ordered Cd0.25Hg0.5Zn0.25S (Cm, no. 8), (010) surface plane, 8.2 Å thick layer
functional: HSE06@PBE
E_vac − E_CBM: 4.44 eV